Computed values

At the HSE06 level, HgZn2Se3 [Cc, monoclinic] shows a computed energy gap of 1.4 eV. At the r²SCAN+rVV10 level, Mo2SiS6 [Cmm2, orthorhombic] shows a computed energy gap of 1.9 eV.